DFT results

When O substituting for F (OF) in alpha-AlF3 [R-3c] is calculated with DD-RSH-CAM, the shortest O–F bond length, q = +2 is 1.28 Å and the O dopant offset from the lattice site at q = +2 is 0.58 Å.
We ran r2SCAN molecular dynamics on a recoiling O atom in InGaZnO4 (layered, Ga/Zn-ordered structure, axes b < a < c, bonded to 1 Ga and 3 In, 182-atom cell at 0 K, kicked about 3° off [-100], 28° from pointing at a bonded neighbour, on a line that passes 1.1 Å from the In atom 2.0 Å ahead, one trajectory after a recoil of 22.6 eV) (remark: may be off, as a trajectory didn't conserve energy well) and found that its E_kin of the PKA at 2.73 fs is 21.28 eV, its E_kin of the PKA at 4.09 fs is 19.07 eV, its E_kin of the PKA at 5.49 fs is 15.44 eV, its E_kin of the PKA at 8.55 fs is 9.83 eV, its E_kin of the PKA at 12.28 fs is 12.35 eV and its E_kin of the PKA at 18.81 fs is 9.06 eV.
When the reaction N-SiH(NMe2)2* + NH2 → N-SiH(NMe2)(NMeCH2)* + NH3 (hydrogen abstraction by a radical; following N-H* + SiH(NMe2)3 → N-SiH(NMe2)2* + HNMe2; the grafted Si is bonded to one NH of the surface) on β-Si3N4(0001) with 6.0 NH2 and 6.0 NH per nm² (1.50 nm² cell) is calculated with rev-vdW-DF2//r2SCAN+rVV10 (remark: not checked against measurements), the ΔE from infinitely separated reactants to infinitely separated products is -0.84 eV, the E(adsorbed products before desorption) − E(separated reactants) is -1.03 eV and the desorption energy of the gas-phase product is 0.18 eV.
When an O atom (bonded to 2 Ga and 2 Zn; 2.65 Å from the defect) at interstitial H (charge +1; as a hydroxyl; nearest metals Zn at 2.4 Å, Zn at 2.4 Å, In at 2.5 Å, In at 2.6 Å and Ga at 2.7 Å) in amorphous In-Ga-Zn-O (In:Ga:Zn = 2:1:2) is calculated with r²SCAN (remark: such values missed their lab check; a learned potential made the glass), the C_Q(¹⁷O) is -2.95 MHz and the EFG asymmetry parameter η is 0.55.
We ran r²SCAN on Si substituting for La next to H in an interstitial position (Si(La)–H(i)) in A-type La2O3 (charge 0, Cs symmetry, local vibrational mode: the 3rd highest of 7, shared by the defect's H and Si) and found that its KE(defect Si)/KE(mode) is 0.35, its fraction of the mode's kinetic energy on an O atom 1.65 Å from the defect's Si (largest fraction among 3 such atoms) is 0.32, its KE(defect H)/KE(mode) is 0.20, its kinetic energy distribution (KED) fraction for the 2nd most contributing of 3 O atoms located 1.65 Å from the defect Si is 0.05, its fractional contribution to the mode's kinetic energy from the 3rd largest contributor of 3 oxygen atoms 1.65 Å from the defect's silicon is 0.05 and its vibration angle of the defect's Si atom with respect to the c-axis is 86 deg.
When the reaction In (adatom) + Si (top layer) → In (top layer) + Si (adatom) (an adatom's exchange into the top layer) on clean strained Si(001)-(2×1), ε∥ = +3.0% (periodic surface cell, 2.51 nm²) is calculated with transition-state theory on RPBE//r2SCAN+rVV10 (remark: not checked against measurements; a bare dimer is flat rather than buckled in some state; a structure isn't fully relaxed; its electronic state is in doubt; on this stretched face a flat dimer may be lower), the lg(k/s⁻¹) at 400 °C is -1.7, the lg(k/s⁻¹) at 600 °C is 1.6, the lg(k/s⁻¹) at 800 °C is 3.7 and the lg(k/s⁻¹) at 1000 °C is 5.1.
We ran r²SCAN on an O atom (bonded to 2 Ga and 1 Zn; 3.35 Å from the defect) at an O vacancy (charge +2; the missing O was bonded to 1 Ga and 2 Zn; nearest metals Zn at 2.5 Å, Zn at 2.5 Å, Ga at 2.8 Å, Ga at 3.1 Å and Ga at 3.4 Å) in Ga-Zn-O in the amorphous phase (Ga:Zn at. ratio 1:1) (remark: not checked against measurements; a learned potential made the glass; includes a lasting rearrangement of the glass; without the cell's charged background, about 0.2 eV higher per unit of positive charge; with the core hole its sign may differ) and found that its O 1s XPS binding energy shift (initial-state approximation) referenced to the mean of all O sites in the defect-free film is -0.30 eV and its O 1s BE shift (initial state only, same atom, defective minus pristine) is -0.01 eV.
When the gas-phase reaction GaMe2(CF3) → GaMe2 + CF3 is calculated with a collision-limit estimate on r2SCAN-D4//PBE0-D3(BJ) (remark: not checked against measurements), the log10 of an upper bound on the high-pressure rate constant in s⁻¹ at 200 °C is -14.1, the log10 of an upper bound on the high-pressure rate constant in s⁻¹ at 300 °C is -8.4 and the log10 of an upper bound on the high-pressure rate constant in s⁻¹ at 400 °C is -4.4.